DFT results

Au4Ag4SeS3 (Cm)
functional: PET-OMat-S+D3(BJ) (machine-learned potential)
E_form: -0.01 eV atom⁻¹

FePTe (P21/c)
functional: HSEsol
computed E_gap: 1.89 eV

MgTe (R3m), at 0.5 GPa
functional: r2SCAN meta-GGA
ΔV/V0: -1.372 %

Re3Si (Pm-3n)
functional: HSE06 hybrid DFT
N(E) within ~0.2 eV of EF: 0.718 states/eV per atom

Hf3ZrB4 (Cm)
functional: MACE-MPA-0 (machine-learned potential)
K0: 172 GPa

MoTaNb4 (P-3m1)
functional: DFT (PBEsol)
N(E) within ~0.2 eV of EF: 1.241 states/eV per atom
VRH shear modulus G: 40.11 GPa
E_Hill: 112.8 GPa
elastic tensor component C11: 249.2 GPa
elastic tensor component C12: 168.4 GPa
elastic tensor component C13: 180.1 GPa

Na2AgP (Cmcm)
functional: DSH
computed E_gap: 1.47 eV

Sr2SiGeO6 (P21)
functional: rigid-ion Morse (force field)
remark: without LO-TO splitting
highest Γ-point phonon frequency: 959 cm⁻¹